First-principles data

Yttrium substituting for aluminum in ordered In0.5Al0.5P (space group P-4m2, #115) (in the growth that favours it most, with chemical potentials relative to the elements of -3.71 eV for Y and -1.45 eV for Al) was studied in r2SCAN with HSE06 band edges (remark: not checked against measurements), where its formation energy in the 0 charge state with the Fermi level at the valence band maximum equals 1.75 eV and its formation energy (E_F = E_g/2) equals 1.75 eV.
the reaction MoF5* → MoF4* + F* on Mo(110) precovered with 10.7 CO per nm² (1.12 nm² cell) was studied in harmonic transition-state theory on RPBE//rev-vdW-DF2 (remark: may be too fast, as any rise to the separated fragments isn't counted; the reactant is unbound in this method, so this means little), where its log10 of the forward rate constant in s⁻¹ at 200 °C equals 11.3, its log10 of the forward rate constant in s⁻¹ at 300 °C equals 11.5 and its log10 of the forward rate constant in s⁻¹ at 400 °C equals 11.7.
Within ωB97M-V/C-PCM//B3LYP-D4, the aqueous cleavage of the Ge-N bond of GeF3-NH2 (a cluster model of the oxidised surface of a nitride of Ge) by HF2⁻ (3 further explicit waters, etchant at 1 mol/L, associative path) (remark: this method missed its lab check; no saddle was found, so a constrained structure stands in for it) is found to have a G(TS1) − G(separated reactants) for Ge–O formation at 25 °C of 32.7 kJ/mol.
Within HSE06 on r2SCAN geometries, an In atom (bonded to 5 O and 1 H; to 6 O without the defect; 1.99 Å from the defect) at an O vacancy holding two H (charge +2; as one H on metal and a hydroxyl; the missing O was bonded to 2 In and 2 Zn; nearest metals In at 2.1 Å, In at 2.2 Å, Zn at 2.6 Å, Zn at 3.1 Å and Zn at 3.2 Å) in amorphous In-Ga-Zn-O (In:Ga:Zn = 2:1:3) (remark: such values missed their lab check, which had only other elements; a learned potential made the glass) is found to have an indium-115 quadrupolar coupling C_Q of -174 MHz.
Within r2SCAN meta-GGA, Mg on Hf's site next to interstitial H in HfZrO4 (space group Pc) (net spin 1 μB at charge 0 and 0 μB at charge -1, in a metastable form at charge 0) (remark: one charge is never the lowest (negative U); from an extrapolated curve; such barriers missed their lab check, and real ones can be far lower) is found to have a Marcus-theory energy barrier to electron capture, initial charge 0 of 2.01 eV.
Within r2SCAN meta-GGA, polar o-Hf0.5Zr0.5O2 co-doped on the cation sublattice with Ca (3.12%) and Ta (6.25%) (stress-free, one quasi-random Zr15Hf14Ta2CaO64 cell, single domain, axis 1 the long one and 3 along the polarization as counted from fluorite) (remark: not checked against measurements) is found to have a C44 of 89 GPa, a C55 of 86 GPa and a C66 of 126 GPa.
Within PBEsol on HSE06 geometries, an oxygen monovacancy adjacent to tungsten substituting for hafnium in monoclinic HfO2 (space group P21/c, #14) (charge +1, spin 1/2, on the O site with 4 Hf at a mean 2.20 Å, about C1 symmetry, nucleus: W with 6 O at 1.94 to 2.21 Å, part of the defect and with the most spin) is found to have a site spin magnetisation (Voronoi-cell integration) of 0.721 electrons.
Within r2SCAN+rVV10, the etch step (*Si)(*SiH)2SiBr + HBr(g) → (*Si)(*SiH)SiBr2 + *SiH2 (HBr breaking the Si-Si chain bond) on H-terminated Si(110) (one H per surface Si atom) (1.25 nm² cell) (remark: its k-points omit Γ, so the gap may be too wide) is found to have an E_HOMO (slab, before reaction, vs. vacuum) of -5.47 eV, a lowest unoccupied orbital energy of the initial slab on the absolute vacuum scale of -3.39 eV, a highest occupied eigenvalue of the reacted slab, referenced to the vacuum level, with no gas-phase products present of -5.57 eV and an E_LUMO − E_vac of the slab (after the step, any gaseous product desorbed) of -3.57 eV.
Within r2SCAN meta-GGA, N on O's site next to Y on Zr's site in monoclinic ZrO2 (space group P21/c) (charge +3, at a 3-fold site of O, C1 symmetry, local vibrational mode: the 2nd highest of 2, an asymmetric O-N-O stretch) is found to have a proportion of the vibrational mode's kinetic energy localised on the nitrogen of the defect of 0.60, a mode kinetic energy fraction on O at 1.37 Å from the defect's N of 0.22 and a mode kinetic energy fraction on O at 1.35 Å from the defect's N of 0.13.
Within HISS + transition-state theory with r2SCAN prefactors, interstitial H in amorphous Sn-Zn oxide (Sn:Zn = 1:1) (155-atom sample no. 1) (remark: a learned potential made the glass; the activation energy is too high, to judge by measurements on In-Ga-Zn oxides) is found to have a common logarithm of the defect's diffusion coefficient in cm² s⁻¹, charge state +1, 100 °C of -21.2, a common logarithm of the defect's diffusion coefficient in cm² s⁻¹, charge state +1, 200 °C of -17.0, a common logarithm of the defect's diffusion coefficient in cm² s⁻¹, charge state +1, 300 °C of -14.1 and a common logarithm of the defect's diffusion coefficient in cm² s⁻¹, charge state +1, 400 °C of -12.1.
An O atom (bonded to 3 In; 3.29 Å from the defect) at two interstitial H from a split H2 (charge 0; as one H on metal and a hydroxyl; the metals nearest to either H are In at 1.8 Å, Zn at 2.3 Å, In at 2.6 Å, In at 2.8 Å and In at 3.2 Å) in amorphous oxide of In and Zn in the atomic ratio 5:1 was studied in HSE06 on r2SCAN geometries (remark: such values missed their lab check; a learned potential made the glass; the sign means little, as η is near 1), where its ¹⁷O C_Q equals 5.48 MHz.
Within GGA-PBEsol, GeTe (space group R3m, #160) (polar rhombohedral structure, in tension along [2-1-13], other stresses relaxed) (remark: the same calculation in r2SCAN missed its lab check; the functionals may not fail in the same way) is found to have a theoretical tensile strength, taken at the first true-stress peak of 3.22 GPa.
SnO2:Mn (P42/mnm, 4.17% of the Sn sublattice, [Mn] = 1.1×10²¹ cm⁻³) (periodic array of neutral dopants, at the undoped r2SCAN lattice, no spin-orbit coupling) was studied in LAK on r2SCAN geometries (remark: not checked against measurements; the conduction band edge is ill-defined), where its energy change from undoped to doped crystal for the lowest majority-spin sublevel of the conduction band minimum equals 0.034 eV, its spectral weight of the lowest sublevel of the split conduction band edge (majority spin) equals 46 %, its doping-induced shift of the second-lowest majority-spin CBM sublevel equals 0.160 eV and its spectral weight of the second-lowest level into which the conduction band edge splits, majority spin equals 52 %.
Within HSE06 hybrid DFT, zinc substituting for gallium adjacent to magnesium substituting for gallium in GaN (charge 0, spin 1, about Cs symmetry, nucleus: N with 2 Ga at 1.92 Å, 1 Zn at 2.08 Å and 1 Mg at 2.09 Å, with the most spin) (remark: probably depends on the cell's size) is found to have a ¹⁴N HFC principal value A_ii (lowest in magnitude) of -3.87 MHz, a nitrogen-14 hyperfine interaction tensor eigenvalue with the middle absolute value of -5.71 MHz, a largest-magnitude principal value of the ¹⁴N hyperfine tensor of 39.1 MHz and a part of the ¹⁴N hyperfine constant a_iso due to core-electron spin polarization of -15.8 MHz.
Within RPBE//r2SCAN+rVV10, the reaction Mn(SCH3)* + Cl* → Mn vacancy + MnCl(SCH3)(g) at a top Mn atom (originally bonded to 5 Cl) on (10-14) MnCl2 surface (1.58 nm² cell) (remark: not checked against measurements) is found to have an E_des(etch product) of 1.17 eV.
Within r2SCAN-D4//ωB97X-D3(BJ), the gas-phase dissociation Y(NH2)(NEtMe)2 → Y(NEtMe)2 + NH2 (remark: not checked against measurements) is found to have a bond dissociation energy at 0 K of 3.97 eV.